Calculated properties

r2SCAN+U+rVV10 gives MnTa2F12 (No. 2) a mean atoms-in-molecules (AIM) basin volume for Mn of 9.9 Å^3, a mean atoms-in-molecules (AIM) basin volume for Ta of 8.7 Å^3 and a mean atoms-in-molecules (AIM) basin volume for F of 14.7 Å^3.

r2SCAN+rVV10 predicts that GdAgSe2 (No. 109) has a mean atoms-in-molecules (AIM) basin volume for Ag of 20.9 Å^3, a mean atoms-in-molecules (AIM) basin volume for Gd of 17.1 Å^3 and a mean atoms-in-molecules (AIM) basin volume for Se of 30.2 Å^3.

r2SCAN gives Ca2AuGeSi2 (No. 69) a mean atoms-in-molecules (AIM) basin volume for Ca of 14.2 Å^3, a mean atoms-in-molecules (AIM) basin volume for Au of 30.2 Å^3, a mean atoms-in-molecules (AIM) basin volume for Ge of 26.2 Å^3 and a mean atoms-in-molecules (AIM) basin volume for Si of 22.6 Å^3.

r2SCAN+rVV10 predicts that NH4Li(H2PO4)2 (P21/c) has a mean atoms-in-molecules (AIM) basin volume for Li of 3.0 Å^3, a mean atoms-in-molecules (AIM) basin volume for P of 2.8 Å^3, a mean atoms-in-molecules (AIM) basin volume for O of 17.0 Å^3, a mean atoms-in-molecules (AIM) basin volume for N of 15.2 Å^3 and a mean atoms-in-molecules (AIM) basin volume for H of 2.0 Å^3.

r2SCAN predicts that CrAu14Ge (No. 38) has a mean atoms-in-molecules (AIM) basin volume for Cr of 11.6 Å^3, a mean atoms-in-molecules (AIM) basin volume for Au of 18.0 Å^3 and a mean atoms-in-molecules (AIM) basin volume for Ge of 15.8 Å^3.

r2SCAN+rVV10 predicts that C36H30Br2MnO2P2 (No. 1) has a mean atoms-in-molecules (AIM) basin volume for Mn of 14.0 Å^3, a mean atoms-in-molecules (AIM) basin volume for H of 6.7 Å^3, a mean atoms-in-molecules (AIM) basin volume for C of 12.0 Å^3, a mean atoms-in-molecules (AIM) basin volume for P of 5.0 Å^3, a mean atoms-in-molecules (AIM) basin volume for O of 17.6 Å^3 and a mean atoms-in-molecules (AIM) basin volume for Br of 43.7 Å^3.

r2SCAN gives CaSc2Zr3N6 (No. 12) a mean atoms-in-molecules (AIM) basin volume for Ca of 10.6 Å^3, a mean atoms-in-molecules (AIM) basin volume for Sc of 9.2 Å^3, a mean atoms-in-molecules (AIM) basin volume for Zr of 11.1 Å^3 and a mean atoms-in-molecules (AIM) basin volume for N of 13.9 Å^3.

r2SCAN predicts that LaCu4As3 (No. 123) has a mean atoms-in-molecules (AIM) basin volume for La of 22.1 Å^3, a mean atoms-in-molecules (AIM) basin volume for Cu of 13.3 Å^3 and a mean atoms-in-molecules (AIM) basin volume for As of 21.4 Å^3.

r2SCAN predicts that Ca3Mg2Rh (No. 15) has a mean atoms-in-molecules (AIM) basin volume for Ca of 17.9 Å^3, a mean atoms-in-molecules (AIM) basin volume for Mg of 27.9 Å^3 and a mean atoms-in-molecules (AIM) basin volume for Rh of 53.9 Å^3.

r2SCAN gives Ba3Gd2O7 (No. 139) a mean atoms-in-molecules (AIM) basin volume for Ba of 25.3 Å^3, a mean atoms-in-molecules (AIM) basin volume for Gd of 13.1 Å^3 and a mean atoms-in-molecules (AIM) basin volume for O of 15.9 Å^3.

r2SCAN gives CsCl-type ZrZn a mean atoms-in-molecules (AIM) basin volume for Zr of 16.9 Å^3 and a mean atoms-in-molecules (AIM) basin volume for Zn of 19.8 Å^3.

r2SCAN gives Y8Ni2Ru (No. 12) a mean atoms-in-molecules (AIM) basin volume for Y of 20.6 Å^3, a mean atoms-in-molecules (AIM) basin volume for Ni of 33.7 Å^3 and a mean atoms-in-molecules (AIM) basin volume for Ru of 43.2 Å^3.